First-principles data

formula & space group & theory & result \\
\hline
NaIn(CO3)2 & R-3 & DFT-r2SCAN & electron effective mass in the ab plane 0.65 m0; c-axis electron effective mass 31 m0 \\
C₁₁H₁₄O₂S & P2₁ & r2SCAN+rVV10 & b-axis electron effective mass 1.4 m0; electron effective mass m_e* at 9° from a 1.6 m0; electron effective mass at 9° from c* 4.0 m0 \\
C10H10F3NO7 & P-1 & r2SCAN+rVV10 & electron effective mass m_e* at 2° from a 6.7 m0 \\
barium silver telluride (BaAg₂Te₂) & Pnma & r2SCAN+rVV10 & b-axis electron effective mass 0.21 m0; electron effective mass along a 1.3 m0; c-axis electron effective mass 1.4 m0 \\
sodium lithium technetium oxide (NaLiTcO₄) & Cmcm & DFT-r2SCAN & b-axis electron effective mass 8.3 m0; electron effective mass along a 12 m0; c-axis electron effective mass 33 m0 \\
Na₈SnSi₆O₁₈ & R3̄m & DFT-r2SCAN & electron effective mass in the ab plane 0.49 m0; c-axis electron effective mass 0.54 m0 \\
cesium calcium ruthenium hydride (Cs₂CaRuH₆) & P3̄m1 & DFT-r2SCAN & electron effective mass in the ab plane 0.68 m0; c-axis electron effective mass 0.52 m0 \\
Rb₅CmO₄ & Pmmn & r2SCAN+rVV10 & electron effective mass along a 0.45 m0; b-axis electron effective mass 0.47 m0; c-axis electron effective mass 0.51 m0 \\